Within PBEsol, As1 Bi1 In2 (I-42d) is found to have a volume of 32.7 Å^3/atom.

Ni1 Pt1 Ru2 (Cmmm) was studied in vdW-DF3-opt2, where its lowest optical-branch frequency at the BZ center (negative for an imaginary mode) equals 84.94 1/cm.

Within PBEsol+DMFT, Co4 Fe1 Ga3 (P4/mmm) is found to have a largest long-lived d-shell local moment in the paramagnetic state of 2.521 Bohr magnetons and a max. d-shell μ_inst of 2.745 Bohr magnetons.

Bi1 Cs1 F6 K2 (R3) (under 6 GPa pressure) was studied in CAM-B3LYP, where its theoretical minimum vertical band gap equals 9.342 eV.